DFT results

Compound; Symmetry; System; Functional; Remark; Result
RhTeS2(11-20) slab; R-3m, No. 166; 10.6 Å film; hybrid DFT (HSE06); doubtful: it includes the strain energy of another functional's geometry; surface energy per unit area 0.69 J/m^2
tetragonal rubidium hexaiodotellurate(IV); -; neutral iodine vacancy (3-fold site), 36-atom cell, from the pure elements; TM; doubtful: it includes the strain energy of another functional's geometry; formation energy E_f 1.43 eV
CsK2CdF5; Immm; neutral K interstitial, 36-atom cell, from the pure elements; r2SCAN+rVV10; doubtful: it includes the strain energy of another functional's geometry; formation energy E_f 0.98 eV
LiEuO2; Pnma, No. 62; -; CHGNet 0.3.0 (machine-learned potential); -; atomic volume 13.5 A^3/atom
Pd3Ag13; Amm2, No. 38; lithium-for-palladium substitution (next to 11 Ag and 1 Pd), 1 in 6; DFT (r2SCAN); -; energy of substitution -0.14 eV
Mg2AgInSe4; Cm; (010) surface, 4.3 Å film; BLYP; doubtful: it includes the strain energy of another functional's geometry; surface energy per unit area 0.24 J/m^2
Ir7Ga; Fm-3m, No. 225; nickel-for-iridium substitution (next to 12 Ir), 3.57% Ni; hybrid DFT (HSE06); -; average DOS within approximately ±0.4 eV of the Fermi level 0.547 states/eV per atom
La5PbSiO12; C2, No. 5; -; MACE-MPA-0 (machine-learned potential); -; bulk modulus K 124 GPa
CuPt-ordered In0.5Ga0.5Sb(11-20) slab; -; 8.9 Å film; DFT (r2SCAN); -; "average nearest-neighbour interatomic distance 2.697 Å; extent of the slab's atomic coordinates along the surface normal 7.648 Å; smallest interatomic separation 2.644 Å"
Si2CGe; Fmm2; (100) surface, 7.0 Å film; hybrid DFT (HSE06); -; calculated direct gap E_g,dir 1.316 eV
U2SbN2(100) slab; I4/mmm, No. 139; 5.7 Å film; PBEsol+D3(BJ)-ATM; -; surface energy per unit area 2.18 J/m^2
CdHg3Zn3Te7; R3m, No. 160; neutral mercury vacancy (site 3 of 3), 42-atom cell; DFT (r2SCAN); -; "mean outward displacement of first-shell atoms from the defect site -0.295 Å; maximum host-atom displacement 0.332 Å"
ordered BaSe0.5Te0.5(010) slab; Pmmn, No. 59; 10.2 Å film; DFT (LDA); doubtful: it includes the strain energy of another functional's geometry; surface energy per unit area 0.39 J/m^2
Ca6Sn2O; P-3m1, No. 164; -; MACE-MPA-0 (machine-learned potential); without LO-TO splitting; highest phonon wavenumber at q = 0 (without LO–TO splitting) 263 cm-1
anti-bixbyite trizinc dinitride; -; indium-for-zinc substitution, 1 in 24; DFT (r2SCAN); doubtful; energy of substitution 1.35 eV
Zr2Ni4InGa; P-3m1, No. 164; -; SOGGA; -; average DOS within approximately ±0.2 eV of the Fermi level 0.660 states/eV per atom